Calculated properties

With PBEsol, we obtain for neutral antisite aluminum on the tantalum sublattice in TaAl7 in Fm-3m (64-site supercell, μ_Al at the Al-rich limit) (remark: doubtful) a defect formation energy of -0.47 eV. With SevenNet-l3i5 (machine-learned potential), we obtain for a neutral vacant oxygen site (site 4 of 6) in ScZn3InO6 in R3m (33-atom cell, chemical potentials of the pure elements) a defect formation energy of 6.05 eV.